{"compound": "MgMoO3", "space_group": "Cmcm", "method": "r2SCAN+U", "stabilization energy of the most stable spin configuration found, collinear or not, relative to the trial's own configuration [meV per magnetic atom]": 0.0, "frozen-geometry noncollinear (NCL) energy gain [meV per magnetic atom]": 0.0, "noncollinear stabilization energy relative to the most stable collinear configuration [meV per magnetic atom]": 0.0, "stabilisation energy of non-coplanar magnetic order with respect to the lowest-energy planar or collinear order [meV per magnetic atom]": 0.0, "energy of the FM state above the lowest magnetic order (collinear or noncollinear) [meV per magnetic atom]": 39, "net magnetization after relaxing the spin orientations [T]": 0.00}
{"compound": "Fe6Al2C", "space_group": "Fm-3m", "system": "(311) surface plane", "method": "GGA-PBEsol", "work function φ [eV]": 4.59}
{"compound": "Mg3CrN4", "space_group": "Pmn21", "method": "r²SCAN", "bulk modulus B0 [GPa]": 135}
{"compound": "LiAlSi2", "space_group": "Imm2", "method": "r²SCAN", "computed minimum vertical gap between the valence and conduction bands [eV]": 0.72}
{"compound": "ordered FeGa1.5Al2.5", "space_group": "P4/mmm", "method": "r²SCAN", "cell volume per atom [Å^3/atom]": 15.8}
{"compound": "ThMnCoSn2", "space_group": "P4/nmm", "system": "(102) surface plane", "method": "r²SCAN", "work function φ [eV]": 3.87}
{"compound": "LuCuO3", "space_group": "P6122", "method": "r2SCAN+U", "cell volume per atom [Å^3/atom]": 11.9}
{"compound": "U4Co4GaAl", "space_group": "P4/m", "system": "element: H", "method": "GGA-PBEsol", "avg. E_bind per interstitial H atom [eV]": 0.12, "volume expansion upon H insertion [%]": 10.0, "inserted H per f.u.": 4, "decomposition energy after filling with hydrogen (negative if stable) [meV atom⁻¹]": 150, "volume expansion per absorbed hydrogen atom [Å^3]": 4.1}
{"compound": "Ta3O4N", "space_group": "P-3c1", "method": "r²SCAN", "D_calc [g/cc]": 10.86, "E_compound − E_competing phases [meV atom⁻¹]": 48, "cohesive energy (E_coh) [eV per atom]": 7.48, "total DOS at the Fermi energy [per eV per atom]": 0.01}
{"compound": "K3Mn5Al2Ge2O18", "space_group": "P1", "method": "r²SCAN", "bulk modulus B0 [GPa]": 71}
{"compound": "Ti2MnNiSi2", "space_group": "Pmn21", "system": "(120) surface plane", "method": "r2SCAN+rVV10", "specific surface energy [J/m2]": 2.29}
{"compound": "Fe8Ti3O16", "space_group": "I-42d", "method": "r2SCAN+U", "magnetic moment per atom [μB/atom]": 0.00}
{"compound": "LiIr2B", "space_group": "P4/mmm", "method": "r²SCAN", "rigidity modulus [GPa]": 94, "Young modulus [GPa]": 243}
{"compound": "V9InSn2", "space_group": "Cmcm", "system": "(110) surface plane", "method": "r²SCAN", "specific surface energy [J/m2]": 1.60}
{"compound": "4H-BaMnO2", "method": "PBEsol+DMFT at 600 K, paramagnetic", "maximum DMFT instantaneous local moment √⟨m_z²⟩ [Bohr magnetons]": 4.75, "largest screened local moment along one axis from paramagnetic DMFT [Bohr magnetons]": 4.72, "PM-phase electronic gap within DMFT [eV]": 1.9}
{"compound": "GaSn4Sb", "space_group": "P63mc", "system": "(10-10) surface plane", "method": "r2SCAN+rVV10", "work function φ [eV]": 4.35}
{"compound": "Zn2Co3ReAsS7", "space_group": "P-43m", "method": "r²SCAN", "magnetic moment per atom [μB/atom]": 0.00}
{"compound": "NaTa2Se", "space_group": "P4/nmm", "system": "spin polarisation off", "method": "r²SCAN", "bulk modulus B0 [GPa]": 56}
{"compound": "Tl2Cu2SiTe4", "space_group": "Fmm2", "system": "spin polarisation off", "method": "r2SCAN+rVV10", "D_calc [g/cc]": 7.37, "cohesive energy (E_coh) [eV per atom]": 3.26}
{"compound": "ZnSnP2", "space_group": "Pna21", "experiment": "ZnSnP2 (I-42d): formation enthalpy -86.6 kJ/mol", "method": "r²SCAN", "E_f [eV per atom]": -0.27}
{"compound": "Nb3Mn2Ge", "space_group": "I41/amd", "method": "r²SCAN", "computed VBM–CBM gap [eV]": 0.00}
{"compound": "Zr3O", "space_group": "P6322", "system": "(10-10) surface plane", "method": "r²SCAN", "specific surface energy [J/m2]": 1.89}
{"compound": "TiSn2", "space_group": "I4/mmm", "method": "r²SCAN", "maximum on-site magnetic moment [Bohr magnetons]": 0.53, "magnetic polarization J [T]": 0.00, "unsigned degree of spin polarisation at EF [%]": 0.00, "energy change from FM to the most stable non-FM ordering [meV per magnetic atom]": -5.3}
{"compound": "Cu3PdSbSe5", "space_group": "P3m1", "method": "r2SCAN+rVV10", "D_calc [g/cc]": 6.48, "E_compound − E_competing phases [meV atom⁻¹]": 105, "cohesive energy (E_coh) [eV per atom]": 3.48, "total DOS at the Fermi energy [per eV per atom]": 0.59}